crystal, space group, functional, remark, heat of formation [eV per atom]
CdHgZnTe3, No. 156, PET-OMAD-S (machine-learned potential), -, -0.29
SbNiS3, No. 12, r2SCAN+rVV10, -, -0.22
Ga3As2Sb, No. 156, DFT (PBE), -, -0.27
Ge2Sc2Te5, No. 164, DFT-LDA, doubtful: it includes the strain energy of another functional's geometry, -0.67